Computed values

Cs2TaI2Cl4 (No. 139) | r²SCAN+rVV10 | magnitude of the spin contribution to the tantalum magnetic moment in the presence of SOC: 0.54 μB | net spin moment with SOC: 0.98 μB per formula unit
Ba3ThS7 (Imm2) | r²SCAN+rVV10 | electron effective mass along a: 0.23 m₀ | electron effective mass along [001]: 1.1 m₀ | electron effective mass along b: 17 m₀